DFT (PBE) gives InCuAg2 (space group P3m1) (P = 5 GPa) an electronic density of states near the Fermi level (within about 0.2 eV) of 0.282 states/eV per atom.

r2SCAN+rVV10 gives MoReTa2P4 (space group Pmm2) an electronic density of states near the Fermi level (within about 0.2 eV) of 0.478 states/eV per atom.

SCAN predicts that MoTi (space group Cmmm) (+1% [010] uniaxial strain) has an electronic density of states near the Fermi level (within about 0.2 eV) of 1.123 states/eV per atom and a mean carrier speed at the Fermi energy of 4.533 10⁵ m/s.

DFT (PBE) predicts that InGaNAs (space group R3m) has an electronic density of states near the Fermi level (within about 0.2 eV) of 0.299 states/eV per atom.

DFT (PBE) predicts that δ1-molybdenum mononitride has an electronic density of states near the Fermi level (within about 0.2 eV) of 0.559 states/eV per atom, a mean carrier speed at the Fermi energy of 6.159 10⁵ m/s and a relative energy E_rel (reference: P63/mmc structure) of 86.17 meV/atom.

DFT (PBEsol) predicts that WTaCN (space group P3m1) has an electronic density of states near the Fermi level (within about 0.2 eV) of 0.224 states/eV per atom and a mean carrier speed at the Fermi energy of 4.406 10⁵ m/s.

PBE+D3(BJ) predicts that VSnSe4 (space group P-3m1) (+2.25% biaxial strain in the (0001) plane, other dimensions held) has an electronic density of states near the Fermi level (within about 0.2 eV) of 0.529 states/eV per atom, an electron spin polarization in an energy window around EF of 73.51 %, a maximum site-projected spin moment of 1.363 μB, an E(ε) − E(0) of 9.067 meV/atom and a ⟨σ∥⟩ (tension positive) of 2.747 GPa.

DFT (PBE) predicts that AlAg2Li (space group Fm-3m) (cell parameters taken from LiAg2In) has an electronic density of states near the Fermi level (within about 0.2 eV) of 0.294 states/eV per atom and a mean carrier speed at the Fermi energy of 11.64 10⁵ m/s.

DFT (PBEsol) gives CdAu6Li (space group P4/mmm) an electronic density of states near the Fermi level (within about 0.2 eV) of 0.310 states/eV per atom.

DFT (PBE) predicts that B1 niobium carbide has an electronic density of states near the Fermi level (within about 0.2 eV) of 0.371 states/eV per atom, a mean carrier speed at the Fermi energy of 7.994 10⁵ m/s, an E_Hill of 507.4 GPa, a C12 of 120.2 GPa and a C44 of 173.4 GPa. As measured, it has a Young's modulus of 580 GPa, a C12 of 200 GPa (rock salt, single crystal) and a C44 of 150 GPa (rock salt, single crystal).

DFT (PBE) gives SiC (space group P-6m2) an electronic density of states near the Fermi level (within about 0.2 eV) of 0.285 states/eV per atom, a mean carrier speed at the Fermi energy of 10.78 10⁵ m/s and a total energy per atom referenced to the zinc-blende (B3) structure of 1304 meV/atom.

revPBE gives Ge2SiC (space group P3m1) (P = 1.5 GPa) an electronic density of states near the Fermi level (within about 0.2 eV) of 0.418 states/eV per atom and a mean carrier speed at the Fermi energy of 6.355 10⁵ m/s.

DFT (PBEsol) predicts that Ni5PtMn2 (space group Pmmm) has an electronic density of states near the Fermi level (within about 0.2 eV) of 1.050 states/eV per atom, an electron spin polarization in an energy window around EF of 12.58 % and a maximum site-projected spin moment of 3.111 μB.

DFT (PBEsol) gives Ru2TaTi (space group P4/mmm) (-0.5% [001] uniaxial strain) an electronic density of states near the Fermi level (within about 0.2 eV) of 0.780 states/eV per atom, a mean carrier speed at the Fermi energy of 3.053 10⁵ m/s, an E(ε) − E(0) of 0.170 meV/atom and a uniaxial stress (tension positive) of -0.422 GPa.

DFT (PBE) predicts that MoAg (space group Cmmm) (+2% uniaxial strain along [001]) has an electronic density of states near the Fermi level (within about 0.2 eV) of 0.737 states/eV per atom, an E(ε) − E(0) of 2.672 meV/atom and a uniaxial stress (tension positive) of 2.298 GPa.

DFT (r2SCAN) predicts that Sc2AgSn (space group F-43m) (on the lattice of Li2AgSn) has an electronic density of states near the Fermi level (within about 0.2 eV) of 1.758 states/eV per atom and a mean carrier speed at the Fermi energy of 1.594 10⁵ m/s.